Calculated properties

Q: What does r2SCAN meta-GGA give for orthorhombic Ca2VO4 [Cmce, orthorhombic]?
A: The mean atomic volume is 11.8 Å³ per atom.